pristine Ir(111), C atom (in C4O4W; bonded to O and W; one of 3 alike) of reacted W(CO)6 (split into C4O4W (on Ir) and 2 × CO (on Ir)), surface coverage 0.98 nm⁻²; r2SCAN ΔSCF on r2SCAN+rVV10 geometries (remark: its lab check passed, but had no case like this; other products may be lower); core-level C 1s binding energy (from the Fermi level, calibrated to one measured line): 285.45 eV
InMe3 adsorbed on TiN(111), with a full layer of O in the places of the next N, coverage 1.08 per nm², intact; r2SCAN+rVV10 (remark: not checked against measurements; an idealized termination; at best metastable, as a reacted form is lower in r2SCAN+rVV10); adsorption energy (negative if bound): -0.67 eV
Si substituting for Al at the coincidence interface of Al-terminated θ-CuAl2(001) with TiN(001), most favorable segregation site, 1 solute per 0.72 nm², supercell with 1:4 surface cells, rotation angle 0°, in-plane strains in TiN of 0.3% and 0.3%; r2SCAN meta-GGA (remark: an idealized interface, with no sites tried inside the TiN); shortest Si-Cu distance from the solute: 2.46 Å; shortest Si-Al distance from the solute: 2.55 Å; shortest Si-Ti distance from the solute: 2.80 Å; shortest Si-N distance from the solute: 3.00 Å; Voronoi volume of the Si solute: 15.7 Å³
O(2×1)/Mo(110) with threefold-hollow adsorption at θ_O = 0.5, C atom (bonded to H and 2 C; one of 2 alike) of intact adsorbed (benzene)(1,3-cyclohexadiene)ruthenium, surface coverage 0.89 nm⁻²; RPBE ΔSCF on r2SCAN+rVV10 geometries (remark: its lab check passed, but had no case like this; partly dissociated, with a bond stretched by over 18%; at best metastable, as a reacted form is lower); core-level C 1s binding energy (from the Fermi level, calibrated to one measured line): 283.81 eV